Crystal	Symmetry	System	Theory	Result
orthorhombic Ba2Mg2SnN4	Ibam	temperature: 300, bands: hse06, carriers: electrons, doping: 19	strained cells' levels (r²SCAN, without spin-orbit coupling)	electron deformation potential 1.4 eV
ScHf2P	Pnma	-	r2SCAN	enthalpy of formation -0.84 eV atom⁻¹
RbAsS2	Cc	-	rev-vdW-DF2	atomic volume 31.1 Å^3/atom
Na3Sb(AsF6)2F6	P312	-	r²SCAN, of the electrons alone, at long wavelengths	refr. index 1.369; birefringence 0.002
CaSiP2	I-42d	-	r2SCAN	enthalpy of formation -0.80 eV atom⁻¹
hexagonal Zr6MoTe2	P-62m	-	r2SCAN	atomic volume 22.0 Å^3/atom
orthorhombic KCa4(BO3)3	Ama2	-	PBEsol	theoretical density 3.19 g cm⁻³
orthorhombic ScOI	Pmmn	-	HSE06	computed smallest valence-to-conduction band separation at the same k-point 3.34 eV
monoclinic NbWO2Cl4	Cm	-	r²SCAN+rVV10	plasma frequency anisotropy ω_p,max/ω_p,mid 6.9
tetragonal Sr2PtTl4In4	P4/mmm	-	r2SCAN	magnetic moment per atom 0.00 μ_B/atom
tetragonal SrRe2O8	P4/nbm	-	r2SCAN	high-frequency relative permittivity 2.37; lowest zone-centre optical mode frequency -63 cm⁻¹; highest Γ-point phonon frequency including LO–TO splitting 1030 cm⁻¹
orthorhombic LaIrCd2	Cmcm	-	PBEsol	current spin polarisation (positive for majority spin) 0.0 %
orthorhombic TaNbSe2Br2	Pmn2_1	-	HSE06	computed smallest valence-to-conduction band separation at the same k-point 1.17 eV
HgReO4	P21/c	-	r²SCAN+rVV10	splitting between the top two valence bands at the VBM 0.01 eV; smallest splitting between the lowest and next conduction bands near the conduction band minimum 0.00 eV; smallest energy separation to the next band among states near the valence band maximum 0.00 eV; splitting between the spin-up and spin-down conduction band minima 0.00 eV; magnitude of the exchange splitting of the valence band edge 0.00 eV
triclinic CaZn(SeCN)4	P-1	-	r2SCAN	high-frequency relative permittivity 3.42; lowest zone-centre optical mode frequency -45 cm⁻¹; highest Γ-point phonon frequency including LO–TO splitting 2203 cm⁻¹
tetragonal Ba2YTaO6	I4/m	-	r2SCAN	maximum directional lattice thermal conductivity at 300 K from the Boltzmann transport equation with r2SCAN 2.20 W/(m·K); phonon mean free path at 50% cumulative lattice thermal conductivity at 300 K (BTE, r2SCAN) 1.9 nm; lattice contribution to the thermal conductivity at 300 K (directional average, single isotope per element, r2SCAN + BTE) 2.10 W/(m·K); proportion of heat-carrying phonon scattering due to four-phonon interactions in an r2SCAN BTE calculation at 300 K 22 %
rhombohedral Ti6Re	R-3	-	r2SCAN	largest atom-resolved magnetic moment 0.41 μB; magnetization 0.00 T; absolute spin polarisation at the Fermi level 0.0 %; lowest energy among non-FM spin configurations, referenced to FM -10 meV per magnetic atom
monoclinic Ba3AgO4F	C2/m	-	r²SCAN+rVV10	magnetic moment per atom 0.00 μ_B/atom
trigonal Mg2Ti4C3O3	P-3m1	-	PBEsol	atomic volume 9.8 Å^3/atom
skutterudite UPt4Ge12	-	-	r2SCAN	atomic volume 18.9 Å^3/atom
NaNbNF3	Cmc21	-	G0W0 from r²SCAN	lowest direct r2SCAN+G0W0 bandgap 3.79 eV; smallest vertical gap minus band gap by single-shot GW on r2SCAN orbitals 0.00 eV
monoclinic CsAlSe2	C2/c	-	r²SCAN+rVV10	magnetic moment per atom 0.00 μ_B/atom
monoclinic Sr3Ga2TiO8	Pc	-	r2SCAN	magnetic moment per atom 0.00 μ_B/atom
rhombohedral ScOCl	R-3m	-	rev-vdW-DF2	theoretical density 3.27 g cm⁻³; energy above the convex hull of competing phases -51 meV/atom